Compound	Symmetry	Method	N(E) within ~0.2 eV of E_F [states/eV per atom]
RhNiSi4	R-3m	OFR2	0.180